First-principles data

HSE06 gives Be2PN3 (space group Cc) a lattice thermal conductivity along a at 300 K by the Boltzmann equation in HSE06 of 146.19 W/(m K), a lattice thermal conductivity along b at 300 K by the Boltzmann equation in HSE06 of 125.62 W/(m K), a lattice thermal conductivity along c at 300 K by the Boltzmann equation in HSE06 of 172.15 W/(m K), a free path beyond which half of the heat is carried at 300 K by the Boltzmann equation in HSE06 of 177.4 nm, a mean lattice thermal conductivity with one isotope of each element at 300 K by the Boltzmann equation in HSE06 of 145.56 W/(m K) and a share of the heat-carrying phonons' scattering that is by four-phonon collisions at 300 K by the Boltzmann equation in HSE06 of 2.2 %.

HSE06 predicts that Co2(TeO3)F2 (space group Pnma) (remark: without scattering by spins) has a lattice thermal conductivity along a at 300 K by the Boltzmann equation in HSE06 of 2.80 W/(m K), a lattice thermal conductivity along b at 300 K by the Boltzmann equation in HSE06 of 4.64 W/(m K), a lattice thermal conductivity along c at 300 K by the Boltzmann equation in HSE06 of 2.57 W/(m K), a mean lattice thermal conductivity with one isotope of each element at 300 K by the Boltzmann equation in HSE06 of 3.36 W/(m K) and a lattice thermal conductivity in its best direction at 300 K by the Boltzmann equation in HSE06 of 4.64 W/(m K).

HSE06 predicts that CaMg2(PO4)2 (space group P-3) has a lattice thermal conductivity along a at 300 K by the Boltzmann equation in HSE06 of 3.38 W/(m K), a lattice thermal conductivity along b at 300 K by the Boltzmann equation in HSE06 of 3.38 W/(m K), a lattice thermal conductivity along c at 300 K by the Boltzmann equation in HSE06 of 2.96 W/(m K), a free path beyond which half of the heat is carried at 300 K by the Boltzmann equation in HSE06 of 13.8 nm, a mean lattice thermal conductivity with one isotope of each element at 300 K by the Boltzmann equation in HSE06 of 3.26 W/(m K) and a share of the heat-carrying phonons' scattering that is by four-phonon collisions at 300 K by the Boltzmann equation in HSE06 of 25.6 %.

HSE06 predicts that La3MoO6 (space group R-3) (remark: without scattering by spins) has a lattice thermal conductivity along a at 300 K by the Boltzmann equation in HSE06 of 7.31 W/(m K), a lattice thermal conductivity along b at 300 K by the Boltzmann equation in HSE06 of 7.31 W/(m K), a lattice thermal conductivity along c at 300 K by the Boltzmann equation in HSE06 of 4.94 W/(m K), a mean lattice thermal conductivity with one isotope of each element at 300 K by the Boltzmann equation in HSE06 of 6.54 W/(m K) and a lattice thermal conductivity in its best direction at 300 K by the Boltzmann equation in HSE06 of 7.31 W/(m K).